## La₂PdCu in Amm2
r2SCAN meta-GGA results
lowest ω_opt(Γ) (< 0 if imaginary): 68.45 cm⁻¹

## alpha-V2O5 in Pmmn
r2SCAN meta-GGA results
a-axis lattice constant: 3.541 angstrom
density ρ: 3.386 g/cm³
mean nearest-neighbour (NN) spacing: 1.687 angstrom
distance from vanadium to the furthest atom in its first coordination sphere: 2.028 angstrom
observed: a = 11.52 Å (oP14, on the paper's own axes), density 3.32 g/cm³ (293 K)

## Mg₂CdZnSe₄ in Cm
EV93 results
calculated lowest direct band-gap energy E_dir: 2.286 eV

## Rb₂Sb₂SSe₃ in P1
r2SCAN meta-GGA results
⟨ε∞⟩: 5.147
mean long-wavelength refractive index: 2.269

## PbSi₃Ge₄ in Pm
GFN1-xTB (tight binding) results
lowest ω_opt(Γ) (< 0 if imaginary): 30.44 cm⁻¹

## BiSO in I4/mmm
DD-PBE0 results
calculated lowest direct band-gap energy E_dir: 1.549 eV

## CdZnSnSe₄ in I-4
DFT-LDA results
calculated energy gap: 0.72 eV

## Ti₃Ta₂NbW₃Al₃ in Cmm2
DFT (PBEsol) results
calculated energy gap: 0.00 eV

## Pb2TeSe4S2 in C2
rVV10 results
E_f: -0.14 eV per atom

## SrPtGe₂Si in I4mm
DFT (PBEsol) results
resistivity ρ at 300 K: 18.0 micro-ohm cm

## Ni₃PdIn₈ in Pm-3m
SCAN+rVV10 results
remark: doubtful
DOS near EF (about ±0.4 eV): 0.375 states/eV per atom

## Zr₂PtPd in Amm2
optB88-vdW results
DOS near EF (about ±0.2 eV): 0.539 states/eV per atom
mean carrier speed at the Fermi energy: 3.606 10⁵ m/s

## Nb₄NiRu in P2/m
r2SCAN meta-GGA results
remark: doubtful: the cell and its end members may not have kept one structure
E_mix (ref. Nb₂Ru and Nb₂Ni, both I4/mmm): 107.6 meV per atom

## W₂MoB₂ in P4/mbm
HSE06 hybrid DFT results
lowest ω_opt(Γ) (< 0 if imaginary): 102.9 cm⁻¹

## Ga₂AlP₂As in Imm2, +1% biaxial strain in the (010) plane
HSE12 results
calculated energy gap: 2.39 eV

## MnPt₂Ni₂ in C2/m
HSE06 hybrid DFT results
cell volume per atom: 14.0 A^3/atom